DFT results

Xe (Fm-3m) (started as R-3m) was studied in r²SCAN+D3(BJ), where its total energy with respect to the face-centered cubic phase equals 0.00 meV per atom.
Within rVV10, krypton (P6_3/mmc, no. 194) is found to have a total energy with respect to the face-centered cubic phase of -0.03 meV per atom.